[DFT (PBEsol)] CoNiGe, (10-10) film, about 11 Å thick (on the ordered crystal's own axes) (remark: doubtful): work function = 4.97 eV